Calculated properties

Compound, System, Method, Remark, Result
"detachment of the CCHCHCHCH ring from Ir(cyclo[CCHCHCHCH])(C₂H₄)₂* on Ir(100), with the ring and Ir(C₂H₄)₂ both remaining adsorbed", -, optB88-vdW//rev-vdW-DF2, "this method puts whole depositions too far uphill; an adsorbate's ring lies on the surface, and has nearly left its metal; a bond is so stretched that an adsorbate may be little more than its pieces", ΔE_rxn (species adsorbed separately) -0.12 eV
CCHCH₂CHCCHCHCO* → CHCHCCHCH₂CHC* + CO* on Pt(111), -, RPBE//rev-vdW-DF2, not checked against measurements, ΔE_rxn (species adsorbed separately) -0.59 eV
4H-SiC(0001) slab whose top-layer Si atoms are each capped with a single H, "etch step (*C)3Si• + F2(g) → (*C)3SiF + F(g) (the dangling bond taking F from F2), supercell cross-section 0.98 nm²", r2SCAN+rVV10, not checked against measurements; on the hexagonally stacked one of this polytype's two terraces; other bonds change too, energy of reaction for infinitely separated reactants and products -4.99 eV; final-state energy relative to the separated reactants (products still adsorbed) -7.22 eV; desorption energy of the gas-phase product 2.23 eV
scission of surface-bound SiHN(CH₃)₂ into surface-bound N(CH₃)₂ and SiH on the Co/Si termination of CoSi₂(110), -, optB88-vdW//rev-vdW-DF2, not checked against measurements, ΔE_rxn (species adsorbed separately) -0.49 eV